DFT-r2SCAN run on WMoSn2O10 (No. 6) (remark: doubtful) finished: electron effective mass m* = 2.20 m₀
LAK run on SnSi2Ge3 (No. 31) finished: electron effective mass m* = 0.29 m₀